Computed values

## pair of neutral Cd and Ba atoms in vacuum, most stable electronic state found, E = 0 for the dissociated atoms
scalar-relativistic PBE0 results
remark: not checked against measurements
interaction energy ΔE_int at 0.35 Å: 9642.7 eV
interaction energy ΔE_int at 0.4 Å: 6737.7 eV
interaction energy ΔE_int at 0.45 Å: 4858.1 eV
interaction energy ΔE_int at 0.5 Å: 3582.7 eV
interaction energy ΔE_int at 0.6 Å: 2003.5 eV
interaction energy ΔE_int at 0.7 Å: 1176.2 eV

## rock-salt MgO, N substituting for O, charge +2, spin 1/2, about C2v symmetry, nucleus: O with 1 N at 1.46 Å and 4 Mg at 1.98 to 2.29 Å, 1.46 Å from the atom with the most spin
r²SCAN on HSE06 geometries results
remark: this charge is never the stable one
eQV_zz/h at the ¹⁷O nucleus: -13.6 MHz
spin density integrated over the atom's Voronoi cell: 0.124 electrons

## BaAg5 in P6/mmm, structure optimized with r2SCAN
HSE06 + Boltzmann transport with a constant mean free path results
remark: the same calculation in r2SCAN missed its lab check; so anisotropic that a polycrystal's value can lie far from the mean
apparent carrier concentration from the magnitude of the mean Hall coefficient at 295 K: 1.95 ×10²² cm⁻³
Hall mobility per nm of mean free path at 295 K: 2.20 cm2/V·s

## a-HfO2, reaction Hf-O + CH3OH → Hf-OCH3 + H-O of one molecule with one Hf-O bond, for one representative 2.2 Å Hf–O bond, attacked Hf coordinated by 8 O, leaving O by 3 Hf, at 103° and 144° to the breaking bond
r²SCAN+rVV10 results
remark: barely checked against measurements; a learned potential made the glass; other bonds change too; probably about 0.2 eV too low, to judge by coupled cluster on molecules; the search is unsure in glasses with a metal; the attacked bond doesn't fully break
saddle-point energy (isolated molecule + pristine glass taken as zero): 4.28 eV

## aqueous species SbOF(OH)4²⁻, singlet state, octahedral geometry
B3LYP-D4/C-PCM with no outer waters results
highest vibrational wavenumber in the harmonic approximation: 3792 cm⁻¹

## pair of neutral Ne and Se atoms in vacuum, most stable electronic state found, E = 0 for the dissociated atoms
scalar-relativistic PBE0 results
remark: not checked against measurements
interaction energy ΔE_int at 0.15 Å: 11263.1 eV
interaction energy ΔE_int at 0.2 Å: 6527.7 eV
interaction energy ΔE_int at 0.25 Å: 4166.2 eV
interaction energy ΔE_int at 0.3 Å: 2736.9 eV
interaction energy ΔE_int at 0.35 Å: 1858.0 eV
interaction energy ΔE_int at 0.4 Å: 1300.9 eV

## rutile GeO2, As interstitial, chemical potentials referenced to the elemental phases
r²SCAN with HSE06 band edges results
remark: a lower state may be missing; an unsure finite-size correction; not checked against measurements
midgap formation energy: 4.81 eV
equilibrium charge state for a mid-gap Fermi level: 3 e

## vacant O site in amorphous Ga–Zn oxide (Ga:Zn = 1:5), sample #4, 150 atoms
HSE06 + transition-state theory with r²SCAN prefactors results
remark: a learned potential made the glass; not checked against measurements
lg(D / cm² s⁻¹) at 100 °C for q = +2: -20.3
lg(D / cm² s⁻¹) at 200 °C for q = +2: -16.1
lg(D / cm² s⁻¹) at 300 °C for q = +2: -13.5
lg(D / cm² s⁻¹) at 400 °C for q = +2: -11.6

## a Si dangling bond (backed by three Si) near the interface of Hf0.5Zr0.5O2/SiO2 on Si(001), 0.7 Å into the Si from interface 4, the lower (001) face of Si against SiO2
HSE results
remark: one site in one model; this method failed its lab check
E(0/-1) − E_V, with E_V of Si: 0.78 eV
(0/-1) charge transition level below the CBM of Si: 0.35 eV
0/-1 trap level above the valence band edge of amorphous Hf0.5Zr0.5O2: 4.07 eV
separation between the amorphous Hf0.5Zr0.5O2 conduction-band edge and the 0/-1 trap level, E_C − E_t: 1.24 eV
0/-1 trap level above the valence band edge of amorphous SiO2: 4.55 eV
separation between the amorphous SiO2 conduction-band edge and the 0/-1 trap level, E_C − E_t: 2.92 eV

## amorphous InGaZnO_x (In/Ga/Zn molar ratio 1/3/6), O atom (neighbours Ga at 1.94 Å (which has 3 O), Zn at 2.00 Å (4 O), Zn at 2.01 Å (4 O), In at 2.25 Å (6 O); 2.6 Å from the defect) at an O vacancy (charge +1; the missing O was bonded to 1 Ga and 3 Zn; nearest metals Ga at 1.7 Å, Zn at 2.1 Å, Zn at 2.4 Å, Zn at 2.7 Å and Zn at 3.3 Å)
HSE06 on r²SCAN geometries results
remark: a learned potential made the glass; this form is never the stable one in HSE06
integrated s spin density within the atom's PAW sphere: 0.014 electrons
p-electron spin moment of the atom within its PAW sphere: 0.067 electrons

## interstitial Cl in amorphous In-Ga oxide (In:Ga = 2:1), at a site where it rests at charge -1 as a chloride ion, with Cl bonded to Ga at 2.57 Å, In at 2.77 Å, In at 2.95 Å, Fermi level at the conduction band minimum, against ½Cl2
HISS results
remark: a learned potential made the glass; not checked against measurements; one site in one model; includes a lasting rearrangement of the glass
ΔE_f (charge -1): -1.31 eV

## TiCl4(ads) on surface-fluorinated monoclinic-phase ZrO2(-111) with 18.0 F per 100 Å², intact molecule, surface coverage 0.75 nm^-2
HSE06-D3//r²SCAN+rVV10 results
remark: not checked against measurements; partly dissociated, with a bond stretched by over 18%; the surface is metastable, as it has a lower form; a bond of the surface opens
ΔE_ads (negative means binding): -1.21 eV

## Al_5/θ-TaN(0001)-Ta (clean surface, Ta-terminated), lowest-energy 2D structure, lying flat
GGA-PBEsol results
minimum intra-cluster Al-Al bond length: 2.63 Å
closest contact with a surface Ta atom: 2.69 Å
q_B(cluster): 0.11 e
Hirshfeld net spin population N↑ − N↓ of the cluster: 0.0 μ_B
adhesion energy relative to the free cluster frozen in its supported geometry (positive = bound): 13.73 eV

## reaction 2 Al(CH3)3(g) + 1/2 [CoCl2]2(g) + H2(g) → Co(s) + 2 Al(CH3)2Cl(g) + 2 CH4(g)
rev-vdW-DF2 results
remark: this method missed its lab check, putting depositions too far uphill
ΔE_elec of reaction: -4.45 eV
reaction free energy ΔG(T = 200 °C, p_i = 1 bar for each gas): -4.33 eV
reaction free energy ΔG(T = 300 °C, p_i = 1 bar for each gas): -4.34 eV
reaction free energy ΔG(T = 400 °C, p_i = 1 bar for each gas): -4.34 eV

## Si in Fd-3m, Hf substituting for Si at an extrinsic stacking fault (ESF) on (111), charge state 0
HSE06 on r²SCAN geometries (VASP) results
remark: not checked against measurements; a lower structure may be missing
E_seg at the site nearest the fault plane, negative for binding: -0.345 eV

## amorphous InGaZnO_x (In/Ga/Zn molar ratio 1/1/4), O atom (bonded to 1 In and 3 Zn; 3.89 Å from the defect) at interstitial H (charge +1; as a hydroxyl; nearest metals Zn at 2.5 Å, In at 2.6 Å, Ga at 2.7 Å, In at 2.8 Å and Zn at 2.9 Å)
HSE06 on r²SCAN geometries results
remark: such values missed their lab check; a learned potential made the glass
¹⁷O quadrupole coupling C_Q (eQV_zz/h): -1.47 MHz

## cubic diamond (C), complex of substitutional N and substitutional O, charge -1, atom: N with 3 C at 1.44 to 1.46 Å, part of the defect
r²SCAN ΔSCF results
remark: such values missed their lab check
N 1s binding energy minus that of nitrogen substituting for carbon in charge state +1: -5.02 eV
initial-state contribution to the N 1s core-level shift relative to substitutional N on the C site in charge state +1: -5.70 eV
final-state contribution to the N 1s core-level shift relative to N on the C site in charge state +1: 0.68 eV

## interstitial oxygen in amorphous InGaZnO4, site forming a peroxide O–O dimer in charge state 0, first O bound to In (2.16, 2.40 Å), second to Ga (1.86 Å) and In (2.24 Å), Fermi energy at the conduction band edge, with respect to ½O2
HSE results
remark: a learned potential made the glass; not checked against measurements, and a related check on crystals missed; a single hole may be bound too weakly; one site in one model
ΔE_f (charge -1): 0.07 eV

## gas-phase reaction AsH2(hmds) → AsH + SiMe3(NHSiMe3), hmds: bis(trimethylsilyl)amido
CCSD(T)//PBE0-D3(BJ) results
remark: not checked against measurements
heat of reaction at 298 K (ΔH, negative if exothermic): 117.6 kJ/mol

## ZB GaN containing zirconium dopants on 6.25% of cation sites and compensating cation vacancies at a site fraction of 2.08%, relaxed lattice parameters and positions (zero stress), one Ga44Zr3N48 SQS, no configurational averaging
r²SCAN+rVV10 results
average Bader charge of Ga: 1.65 e
average Bader charge of Zr: 2.29 e
average Bader charge of N: -1.65 e

## β-Si3N4(0001) with 6.0 NH2 and 6.0 NH per nm², etch step ClF3(g) → ClF2 (near the surface, with no covalent bond to it) + F (held as an anion, near the surface but with no covalent bond to it), with none of the surface's bonds parted (the first reaction of ClF3 near the Si-N back bond (to *NH) of (*N)2(*NH)SiF), 1.50 nm² cell
HSE06-D3(BJ)//r²SCAN+rVV10 with a ωB97M-V cluster correction results
remark: not checked against measurements
binding energy of the reactant on the surface before reaction (negative if bound): -0.43 eV

## tetragonal (P42/nmc) Hf0.5Zr0.5O2 co-doped with 6.25 at.% Y and 6.25 at.% Ta (cation basis), relaxed lattice parameters and positions (zero stress), one Hf14Zr14Y2Ta2O64 SQS, no configurational averaging
r²SCAN+rVV10 results
effective coordination number of Ta: 4.9
average bond distance of Ta to its bonded neighbors: 1.956 Å
effective coordination number of O: 3.2
average bond distance of O to its bonded neighbors: 2.138 Å

## Ca/Zr co-substituted wurtzite AlN with cation-site fractions of 16.7% Ca and 16.7% Zr, (0001) film, biaxial strain ε = -2%, one quasi-random cation arrangement in an Al32Ca8Zr8N48 cell
LDA results
remark: not checked against measurements
ε_11^S (static, ⊥ c): 10.69
ε_33^S (static): 12.77

## BHF on Ir(211)
r²SCAN+rVV10//rev-vdW-DF2 results
remark: the same calculation in rev-vdW-DF2 missed its lab check; some starts fell apart, so it may be short-lived
formation energy taking BH3(g), HF(g) and H2(g) as reference states: -2.90 eV